Formula	Symmetry	System	Method	Remark	Result
nitrogen at the symmetric [1̄11] tilt boundary Σ7 (321) of bcc molybdenum	-	1.08 solute atoms per nm²	DFT-r2SCAN	this method missed its lab check	minimum segregation energy over all sites, relative to the most stable bulk Mo site (negative if bound) -1.74 eV
the reaction Ru(CH2)* → Ru* + CH2* on Ru(0001)	-	-	rev-vdW-DF2	this method puts whole depositions too far uphill	ΔE of reaction with adsorbates at infinite separation -0.21 eV
zinc-blende BP	F-43m	Y on B's site, neutral, Y relaxed off the site	r2SCAN + T-matrix and Boltzmann transport	this method missed its lab check; may not be converged in the phonon mesh	300 K lattice thermal conductivity at a defect density of 1E17 cm-3 467 W/mK; lattice thermal conductivity (LTC) with 1 × 10^18 defects/cm^3 at T = 300 K 432 W/mK; kL (300 K, defect conc. 1e19 cm⁻³) 297 W/mK; lattice contribution to the thermal conductivity at 300 K with 1 × 10²⁰ defects per cm³ 111 W/mK
one Cu atom on free-standing monolayer h-BN with a single B vacancy, at 6% biaxial tension	-	-	rev-vdW-DF2 on r2SCAN+rVV10 geometries	not checked against measurements; leaving the opening costs more	barrier to cross the sheet from its landing position 0.17 eV